{"compound": "VNi7 intermetallic", "space_group": "P-6m2", "system": "on the lattice of HfNi7", "method": "HSE06 hybrid DFT", "calculated band gap [eV]": 0.0}